First-principles data

| Crystal | Symmetry | Case | Method | Remark | Result | measured |
|---|---|---|---|---|---|---|
| As7Bi | R3m | - | DFT (PBEsol) | - | D_calc 6.541 g cm⁻³; mean nearest-neighbour distance 2.572 Å; unit cell dimension a 7.773 Å; unit cell dimension c 10.67 Å; avg. distance from Bi to its 6 NNs 2.882 Å; avg. distance from As to its 6 NNs 2.888 Å | - |
| Pd4Se | P-421c | (001) surface plane, 8.5-Å-thick slab | PET-MAD-S 1.6 (machine-learned potential) | - | E_surf 1.32 J/m2 | - |
| MoNbSi8Ti4W2 | Amm2 | - | DFT (r2SCAN) | - | mean atomic volume 14.8 Å3/atom | - |
| C38-type AlGeMn | - | (100) surface plane, 9.6-Å-thick slab | DFT (r2SCAN) | doubtful: it includes the strain energy of another functional's geometry | E_surf 1.34 J/m2 | - |
| CoNiW2 | Pmmm | (110) surface plane, 6.4-Å-thick slab | AM05 | - | calculated E_g 0.00 eV | - |
| NaCl-type BaO | - | (110) surface plane, 11.9-Å-thick slab | HSE06@PBE | - | electron affinity (EA) 0.99 eV | BaO (Fm-3m): electron affinity 1 eV (single crystal, approximate value, optical) |
| MoN2Ti | P-6m2 | - | PET-OMAD-S (machine-learned potential) | - | E_f -1.18 eV/atom | - |
| MoS3SeTi | P3m1 | neutral Mo_{Se} (next to 3 Mo), 36-atom simulation cell | GFN1-xTB (tight binding) | doubtful: it relaxed to a cell whose proportions differ from the given one's by over 8% | density of states within about 0.4 eV of the Fermi energy 0.506 states/eV per atom | - |
| Hg3Te5Zn2 | Imm2 | - | MACE-MPA-0 (machine-learned potential) | - | mean atomic volume 34.0 Å3/atom | - |
| C2SiZr | P63mc | - | PET-MAD-S 1.6 (machine-learned potential) | - | mean atomic volume 13.4 Å3/atom | - |
| Al3Co | R-3m | (11-20) surface plane, 8.4-Å-thick slab | DFT-LDA | - | density of states within about 0.2 eV of the Fermi energy 0.756 states/eV per atom; spin polarisation near the Fermi level -27.10 %; max. atomic spin moment m_s 0.813 μB | - |
| O3SrTi | P4mm | neutral V_{Sr}, supercell size: 40 atoms, reference: pure elements | DFT (PBE) | - | formation energy 8.27 eV | - |
| Ga4Sb3As | P-43m | - | PET-OMat-S (machine-learned potential) | - | K_0 47 GPa | - |
| ilmenite CdSnO3 | R-3 | (11-20) surface, 8.2 Å film | DFT (PBE) | - | calculated direct band gap 1.234 eV | bulk CdSnO3 (ilmenite, R-3): band gap 3.07 eV |
| CsLiO4Te | I-4 | (100) surface plane, 9.1-Å-thick slab | PBE+D3(BJ) | - | electron affinity (EA) 4.04 eV | - |
| LiNa2Sn | P63/mmc | (10-10) surface plane, 13.0-Å-thick slab | DFT-LDA | doubtful: it includes the strain energy of another functional's geometry | E_surf 0.52 J/m2 | - |
| Hf3S3Se5Ta | Pm | two-dimensional crystal, number of layers: 2 | DFT-LDA | - | calculated E_g 0.00 eV | - |
| Ta2Se4S | Cm | - | MACE-MPA-0 (machine-learned potential) | doubtful: it includes the strain energy of another functional's geometry | E_f -0.64 eV/atom | - |
| Pb2W | P6222 | (0001) surface plane, 10.1-Å-thick slab | DFT (PBE) | - | E_surf 0.45 J/m2 | - |
| YZrPt2 | Amm2 | - | DFT (PBEsol) | - | E_f -1.12 eV/atom | - |
| AlNbO4 | Cmc21 | - | DFT (PBEsol) | - | CBM effective mass 2.17 m_0 | - |
| Ga3Zr | I4/mmm | (100) surface plane, 3.9-Å-thick slab | DFT (PBE) | - | density of states within about 0.2 eV of the Fermi energy 0.719 states/eV per atom | - |
| Sb2InP3 | P-6m2 | (11-20) surface, 9.2 Å film | r2SCAN+D3(BJ) | - | WF 4.42 eV | - |
| Ca2IP | R-3m | Se_{I}, with 14.3% selenium | DFT (PBE) | doubtful | cell spin magnetic moment 0.291 μB; max. atomic spin moment m_s 0.017 μB | - |
| Ge4S2SeTe | Pm | - | optB86b-vdW | doubtful | CBM effective mass 0.24 m_0 | - |
| AsIn2P | R3m | - | DFT (r2SCAN) | - | unit cell dimension a 4.247 Å; unit cell dimension c 41.63 Å; D_calc 5.141 g cm⁻³; mean nearest-neighbour distance 2.586 Å; closest atom–atom distance 2.559 Å | - |
| schafarzikite-type O4Sb2Zn | - | neutral Li_{i}, 28-atom simulation cell | SCAN | - | calculated maximum gap around the Fermi energy 2.744 eV; calculated HOMO-LUMO gap 0.000 eV | - |
| zincblende AsGa | - | (110) surface plane, 22.0-Å-thick slab | DFT (r2SCAN) | - | electron affinity (EA) 4.00 eV | electron affinity 4.07 eV (single crystal, (110) face, photoelectric threshold minus gap) |
| lonsdaleite (C) | P63/mmc | N substituting for C, 1 in 48 | GFN1-xTB (tight binding) | - | calculated maximum gap around the Fermi energy 4.532 eV; calculated HOMO-LUMO gap 0.000 eV | undoped C (diamond): band gap 5.47 eV (near room temperature) |
| CoFe3NiPd | Amm2 | (010) surface plane, 3.6-Å-thick slab | DFT (r2SCAN) | - | density of states within about 0.2 eV of the Fermi energy 0.732 states/eV per atom; spin polarisation near the Fermi level -59.47 %; max. atomic spin moment m_s 3.174 μB | - |
| rutile-type O2W | - | (100) surface plane, 7.5-Å-thick slab | DFT (PBE) | - | density of states within about 0.2 eV of the Fermi energy 0.369 states/eV per atom | - |
| AsBi3Se6 | Cm | - | PBE+D3(BJ) | - | calculated direct band gap 0.266 eV | - |